DFT results

We ran PBEsol on Cd₅ZnSe₂Te₄ [P3m1, no. 156] (remark: doubtful: the gap is so narrow that the bands may be inverted) and found that its hole effective mass (harmonic mean over directions) is 0.133 m_e.